First-principles data

tetragonal CuFeKS2 (#119)
functional: r2SCAN
electron effective mass: 1.10 m₀